Calculated properties

RbAg3Au2 in P6/mmm, hexagonal
functional: r2SCAN meta-GGA
room-temperature resistivity: 9 micro-ohm cm

Zr2B2C in P6_3/mmc, hexagonal
functional: r2SCAN meta-GGA
room-temperature resistivity: 10 micro-ohm cm

Sc3HfN4 in Pm-3m, cubic
functional: r2SCAN meta-GGA
room-temperature resistivity: 11 micro-ohm cm

ScPd5As in P4/mmm, tetragonal
functional: r2SCAN meta-GGA
room-temperature resistivity: 17 micro-ohm cm

Ca7YPd8 in Pm-3m
functional: GGA-PBEsol
room-temperature resistivity: 9 micro-ohm cm

Ti4Ag9C3 in R-3m
functional: r2SCAN meta-GGA
room-temperature resistivity: 11 micro-ohm cm

DyCuZnSi2 in I-4m2, tetragonal
functional: r2SCAN meta-GGA
room-temperature resistivity: 27 micro-ohm cm

Pt2Au4Ga in I4/mmm
functional: r2SCAN meta-GGA
room-temperature resistivity: 5 micro-ohm cm

HoRh3B2 in P6/mmm, hexagonal
functional: r2SCAN meta-GGA
room-temperature resistivity: 34 micro-ohm cm

Cu3In in I4/mmm
functional: r2SCAN meta-GGA
room-temperature resistivity: 4 micro-ohm cm

Ti3C2Cl in P-3m1
functional: GGA-PBEsol
room-temperature resistivity: 32 micro-ohm cm

LaPt3B in P4mm, tetragonal
functional: r2SCAN meta-GGA
room-temperature resistivity: 9 micro-ohm cm

Ti5Si3C in P63/mcm
functional: r2SCAN meta-GGA
room-temperature resistivity: 60 micro-ohm cm

TiNiP in Pnma, orthorhombic
functional: r2SCAN meta-GGA
room-temperature resistivity: 85 micro-ohm cm

Pd5CuZn3 in I4mm
functional: GGA-PBEsol
room-temperature resistivity: 4 micro-ohm cm

MgZr2N3 in P-3m1
functional: r2SCAN meta-GGA
room-temperature resistivity: 65 micro-ohm cm